LAK on r2SCAN geometries run on a-In-Ga-O (cation ratio In:Ga = 1:1), O atom (bonded to 1 In and 3 Ga; 3.30 Å from the defect) at an O vacancy (charge 0; the missing O was bonded to 3 In and 1 Ga; nearest metals Ga at 1.8 Å, In at 1.8 Å, In at 2.2 Å, In at 2.5 Å and Ga at 3.3 Å) (remark: such values missed their lab check; a learned potential made the glass) finished: quadrupole coupling C_Q of ¹⁷O = -3.13 MHz